Simulation summary

Ta substituting for Pb in Ba2PbHfO6 [Fm-3m] (1 in 4) was studied in GGA-PBEsol, where its substitutional energy equals -6.4 eV.
The point defect P_Sn (next to 4 Sn) in SiSn [P3m1] (substitution level 1/12) was studied in GGA-PBE, where its substitutional energy equals -0.2 eV.
Within GGA-PBE, the point defect Ta_Sc in B2 ScCu (substitution level 1/16) is found to have a substitutional energy of 1.3 eV.
Within r2SCAN meta-GGA, the point defect N_O in α-quartz silicon(IV) oxide (substitution level 1/18) is found to have a substitutional energy of 5.2 eV.
The point defect Ca_Y in YSc2InN4 [I-4m2] (substitution level 1/4) was studied in r2SCAN meta-GGA (remark: doubtful: it includes the strain energy of another functional's geometry), where its substitutional energy equals 2.8 eV.
Within GGA-PBE, the point defect Ni_Pd in PdPb2 [I4/mcm] (substitution level 1/8) is found to have a substitutional energy of 0.9 eV.
Hf substituting for In (next to 1 As and 3 P) in In2Ga4P5As [P1] (1 in 4) was studied in GGA-PBE (remark: doubtful: it includes the strain energy of another functional's geometry), where its substitutional energy equals 0.1 eV.
Within GGA-PBEsol, the point defect Fe_Cu in fluorite-type Al2Cu (substitution level 1/8) is found to have a substitutional energy of 0.4 eV.
The point defect Sn_Ga (site 3 of 3) in Ga3AlO6 [Cm] (substitution level 1/9) was studied in GGA-PBEsol, where its substitutional energy equals 2.9 eV.
The point defect As_Si (next to 5 Si and 5 Ti) in HfTi3Si8 [C222] (substitution level 1/24) was studied in r2SCAN meta-GGA, where its substitutional energy equals -0.1 eV.
The point defect P_Se in Mg2SSe [P-4m2] (substitution level 1/8) was studied in PET-OMat-S (machine-learned potential), where its substitutional energy equals 2.5 eV.
The point defect F_O in tetragonal zirconium(IV) oxide (substitution level 1/16) was studied in RPBE (remark: doubtful: it includes the strain energy of another functional's geometry), where its substitutional energy equals 1.4 eV.